Computed values

compound  space group  case  theory  remark  E_surf [J/m2]
RuRh  R-3m  (11-20) surface, 8.0 Å film  GGA-PBE  -  2.8
(101̄0) hexagonal NbReSi surface  P6̄2m, hexagonal  17.7 Å thick layer  GGA-PBE  doubtful: it includes the strain energy of another functional's geometry  2.6
(112̄0) trigonal HgCd₂S₂Se surface  P3m1, trigonal  4.2 Å thick layer  MACE-MPA-0 (machine-learned potential)  -  0.2
(0001) A-type Sc₂O₃ surface  -  16.6 Å thick layer  revPBE  doubtful: it includes the strain energy of another functional's geometry  0.1
(111) AuCu3-type ScIn₃ surface  -  7.7 Å thick layer  LDA  doubtful: it includes the strain energy of another functional's geometry  0.9
β-tin-type InSb  I-4m2  (100) surface, 11.6 Å film  GGA-PBEsol  -  0.5
rock-salt PbTe  Fm-3m  (001) surface, 9.7 Å film  WC  -  0.3
(100) monoclinic AgAl surface  P2/m, monoclinic  3.7 Å thick layer  PBE+D3  doubtful: it includes the strain energy of another functional's geometry  1.3
(010) orthorhombic TiNbO₄ surface  Cmmm, orthorhombic  6.8 Å thick layer  WC  doubtful: it includes the strain energy of another functional's geometry  0.7
(110) cubic CaSO₄ surface  F4̄3m, cubic  6.0 Å thick layer  GGA-PBE  doubtful: it includes the strain energy of another functional's geometry  0.2
fluorite-type LaH2  Fm-3m  (110) surface, 5.9 Å film  revPBE+D3(BJ)  -  1.2
(101̄0) trigonal Sn₃SSe₂ surface  P3̄m1, trigonal  10.8 Å thick layer  GGA-PBEsol  -  0.4
Ru3Ni  Cmc21  (110) surface, 13.5 Å film  GGA-PBE  -  3.0
InGaAlAs3  P3m1  (11-20) surface, 4.1 Å film  PBE+D4  -  0.7
(110) tetragonal HfSnO₄ surface  I4₁md, tetragonal  9.6 Å thick layer  MACE-MPA-0 (machine-learned potential)  -  1.1
(112̄0) trigonal InGaAl₂P₄ surface  P3m1, trigonal  7.8 Å thick layer  GGA-PBEsol  -  0.7
(010) orthorhombic GaAlAs₂ surface  Pmc2₁, orthorhombic  13.8 Å thick layer  PET-OMAD-S (machine-learned potential)  -  0.7
NbAs  I41md  (110) surface, 6.1 Å film  GGA-PBE  doubtful: it includes the strain energy of another functional's geometry  1.8
(112̄0) rhombohedral AuAg surface  R3̄m, rhombohedral  4.4 Å thick layer  GGA-PBE  -  0.9
(100) orthorhombic TiCrSi₂ surface  Imm2, orthorhombic  7.4 Å thick layer  MACE-MPA-0 (machine-learned potential)  -  1.9
(001) C54 TiSi₂ surface  -  4.2 Å thick layer  GGA-PBE  doubtful: it includes the strain energy of another functional's geometry  1.9
Sn2GeSiO8  Cmm2  (100) surface, 9.6 Å film  rigid-ion Morse (force field)  -  1.8
(001) monoclinic RuCo surface  P2/m, monoclinic  19.1 Å thick layer  MACE-MPA-0 (machine-learned potential)  -  2.1
(112̄0) trigonal In₂BAs₃ surface  P3m1, trigonal  8.1 Å thick layer  PBE+D3(BJ)  doubtful: it includes the strain energy of another functional's geometry  0.3